{"formula": "the gas-phase reaction Ru(PhEt)(cod) → Ru(cod) + PhEt", "case": "PhEt: ethylbenzene, cod: 1,5-cyclooctadiene", "xc": "CCSD(T)//PBE0-D3(BJ)", "remark": "not checked against measurements", "BDE at 298 K [kJ mol⁻¹]": 283.6}
{"formula": "gas-phase reaction WF5(NiPr2) → WF5 + NiPr2", "xc": "ωB97M-V//PBE0-D3(BJ)", "remark": "not checked against measurements; unsure, as CCSD(T) disagrees", "BDE at 298 K [kJ mol⁻¹]": 278.5, "ΔG_rxn at 298 K and 1 bar [kJ mol⁻¹]": 212, "ΔG_rxn at 500 K and 1 bar [kJ mol⁻¹]": 168, "ΔG_rxn at 700 K and 1 bar [kJ mol⁻¹]": 124}
{"formula": "the gas-phase reaction LaCl2(OtBu) → LaCl2 + OtBu", "xc": "PBE0-D3(BJ)", "remark": "not checked against measurements", "BDE at 298 K [kJ mol⁻¹]": 481.2, "entropy change of the reaction at 298 K and 1 bar [J/(mol K)]": 164}
{"formula": "gas-phase reaction CuCl(CO) → CuCl + CO", "xc": "PBE0-D3(BJ)", "remark": "this method missed its lab check", "BDE at 298 K [kJ mol⁻¹]": 175.8, "entropy change of the reaction at 298 K and 1 bar [J/(mol K)]": 145}
{"formula": "the gas-phase reaction GeCl3(NHMe) → GeCl3 + NHMe", "xc": "CCSD(T)//PBE0-D3(BJ)", "remark": "not checked against measurements", "BDE at 298 K [kJ mol⁻¹]": 336.0}
{"formula": "gas-phase reaction Al(NCO)3 → Al(NCO)2 + NCO", "xc": "CCSD(T)//PBE0-D3(BJ)", "remark": "not checked against measurements", "BDE at 298 K [kJ mol⁻¹]": 514.2}
{"formula": "gas-phase reaction NH3 → NH2 + H", "xc": "PBE0-D3(BJ)", "remark": "not checked against measurements", "BDE at 298 K [kJ mol⁻¹]": 435.4, "entropy change of the reaction at 298 K and 1 bar [J/(mol K)]": 117}
{"formula": "gas-phase reaction GeH3Cl → GeH2Cl + H", "xc": "CCSD(T)//PBE0-D3(BJ)", "BDE at 298 K [kJ mol⁻¹]": 351.9}
{"formula": "gas-phase reaction YCp3(OMe2) → YCp3 + Me2O", "xc": "PBE0-D3(BJ)", "remark": "not checked against measurements", "BDE at 298 K [kJ mol⁻¹]": 42.7, "entropy change of the reaction at 298 K and 1 bar [J/(mol K)]": 152}
{"formula": "gas-phase reaction AuMe3(PH3) → AuMe3 + PH3", "xc": "PBE0-D3(BJ)", "remark": "this method missed its lab check", "BDE at 298 K [kJ mol⁻¹]": 121.7, "entropy change of the reaction at 298 K and 1 bar [J/(mol K)]": 151}
{"formula": "gas-phase reaction YCp2Ph → YCp2 + Ph", "xc": "ωB97M-V//PBE0-D3(BJ)", "remark": "not checked against measurements", "BDE at 298 K [kJ mol⁻¹]": 353.9, "ΔG_rxn at 298 K and 1 bar [kJ mol⁻¹]": 302, "ΔG_rxn at 500 K and 1 bar [kJ mol⁻¹]": 263, "ΔG_rxn at 700 K and 1 bar [kJ mol⁻¹]": 226}
{"formula": "gas-phase reaction AlMe2Et → AlMeEt + Me", "xc": "CCSD(T)//PBE0-D3(BJ)", "remark": "not checked against measurements", "BDE at 298 K [kJ mol⁻¹]": 343.7}
{"formula": "gas-phase reaction SnH2(NMe3) → SnH2 + NMe3", "xc": "r2SCAN-D4//PBE0-D3(BJ)", "remark": "not checked against measurements", "BDE at 298 K [kJ mol⁻¹]": 108.0}
{"formula": "gas-phase reaction Ni(iPrCp)2 → Ni(iPrCp) + iPrCp", "xc": "r2SCAN-D4//PBE0-D3(BJ)", "remark": "not checked against measurements", "BDE at 298 K [kJ mol⁻¹]": 374.1}
{"formula": "gas-phase reaction ZnMe(NHMe) → ZnMe + NHMe", "xc": "PBE0-D3(BJ)", "remark": "not checked against measurements", "BDE at 298 K [kJ mol⁻¹]": 300.2, "entropy change of the reaction at 298 K and 1 bar [J/(mol K)]": 141}
{"formula": "the gas-phase reaction Hf(NMe2)4(CO) → Hf(NMe2)4 + CO", "xc": "ωB97M(2)//PBE0-D3(BJ)", "remark": "not checked against measurements", "BDE at 298 K [kJ mol⁻¹]": 12.2}
{"formula": "gas-phase reaction SnCl2(NMe2)2 → SnCl(NMe2)2 + Cl", "xc": "PBE0-D3(BJ)", "BDE at 298 K [kJ mol⁻¹]": 345.6, "entropy change of the reaction at 298 K and 1 bar [J/(mol K)]": 149}
{"formula": "gas-phase reaction In(NMe2)(OiPr)2 → In(OiPr)2 + NMe2", "xc": "ωB97M-V//PBE0-D3(BJ)", "remark": "not checked against measurements", "BDE at 298 K [kJ mol⁻¹]": 226.7, "ΔG_rxn at 298 K and 1 bar [kJ mol⁻¹]": 173, "ΔG_rxn at 500 K and 1 bar [kJ mol⁻¹]": 136, "ΔG_rxn at 700 K and 1 bar [kJ mol⁻¹]": 98}
{"formula": "the gas-phase reaction YF3 → YF2 + F", "xc": "r2SCAN-D4//PBE0-D3(BJ)", "remark": "not checked against measurements", "BDE at 298 K [kJ mol⁻¹]": 643.2}
{"formula": "gas-phase reaction GeMe3(OtBu) → GeMe3 + OtBu", "xc": "ωB97M-V//PBE0-D3(BJ)", "remark": "not checked against measurements", "BDE at 298 K [kJ mol⁻¹]": 389.3, "ΔG_rxn at 298 K and 1 bar [kJ mol⁻¹]": 334, "ΔG_rxn at 500 K and 1 bar [kJ mol⁻¹]": 295, "ΔG_rxn at 700 K and 1 bar [kJ mol⁻¹]": 256}
{"formula": "gas-phase reaction Pt(acac)2 → Pt(acac) + acac", "case": "acac: acetylacetonato", "xc": "PBE0-D3(BJ)", "remark": "not checked against measurements", "BDE at 298 K [kJ mol⁻¹]": 459.7, "entropy change of the reaction at 298 K and 1 bar [J/(mol K)]": 243}
{"formula": "gas-phase reaction ScCp2(OH) → ScCp2 + OH", "xc": "ωB97M-V//PBE0-D3(BJ)", "remark": "not checked against measurements", "BDE at 298 K [kJ mol⁻¹]": 481.0, "ΔG_rxn at 298 K and 1 bar [kJ mol⁻¹]": 435, "ΔG_rxn at 500 K and 1 bar [kJ mol⁻¹]": 405, "ΔG_rxn at 700 K and 1 bar [kJ mol⁻¹]": 375}
{"formula": "the gas-phase reaction MgCp(iBu) → MgCp + iBu", "xc": "ωB97M-V//PBE0-D3(BJ)", "remark": "not checked against measurements", "BDE at 298 K [kJ mol⁻¹]": 265.8, "ΔG_rxn at 298 K and 1 bar [kJ mol⁻¹]": 216, "ΔG_rxn at 500 K and 1 bar [kJ mol⁻¹]": 179, "ΔG_rxn at 700 K and 1 bar [kJ mol⁻¹]": 142}
{"formula": "the gas-phase reaction ZnMe(nBu) → ZnMe + nBu", "xc": "PBE0-D3(BJ)", "remark": "the same calculation in ωB97M-V missed its lab check", "BDE at 298 K [kJ mol⁻¹]": 272.0, "entropy change of the reaction at 298 K and 1 bar [J/(mol K)]": 162}
{"formula": "gas-phase reaction Ti(C5Me5)(OEt)3 → Ti(C5Me5)(OEt)2 + OEt", "xc": "ωB97M(2)//PBE0-D3(BJ)", "remark": "not checked against measurements", "BDE at 298 K [kJ mol⁻¹]": 374.6}
{"formula": "gas-phase reaction Mo(NEt2)6 → Mo(NEt2)5 + NEt2", "xc": "r2SCAN-D4//PBE0-D3(BJ)", "remark": "not checked against measurements; a species has a lower, rearranged form", "BDE at 298 K [kJ mol⁻¹]": 124.0}
{"formula": "gas-phase reaction SnCl3(OtBu) → SnCl2(OtBu) + Cl", "xc": "r2SCAN-D4//PBE0-D3(BJ)", "BDE at 298 K [kJ mol⁻¹]": 343.2}
{"formula": "the gas-phase reaction YF → Y + F", "xc": "PBE0-D3(BJ)", "remark": "not checked against measurements", "BDE at 298 K [kJ mol⁻¹]": 652.3, "entropy change of the reaction at 298 K and 1 bar [J/(mol K)]": 105}
{"formula": "gas-phase reaction ZnEt2(C2H4) → ZnEt2 + C2H4", "xc": "ωB97M(2)//PBE0-D3(BJ)", "remark": "not checked against measurements; a ligand is only loosely held", "BDE at 298 K [kJ mol⁻¹]": 12.1}
{"formula": "the gas-phase reaction AsMe2(OtBu) → AsMe2 + OtBu", "xc": "CCSD(T)//PBE0-D3(BJ)", "remark": "not checked against measurements", "BDE at 298 K [kJ mol⁻¹]": 310.2}
{"formula": "gas-phase reaction GaHEt2 → GaEt2 + H", "xc": "r2SCAN-D4//PBE0-D3(BJ)", "remark": "not checked against measurements", "BDE at 298 K [kJ mol⁻¹]": 324.5}
{"formula": "gas-phase reaction B(NMe2)2(OH) → B(NMe2)(OH) + NMe2", "xc": "PBE0-D3(BJ)", "remark": "not checked against measurements", "BDE at 298 K [kJ mol⁻¹]": 437.6, "entropy change of the reaction at 298 K and 1 bar [J/(mol K)]": 195}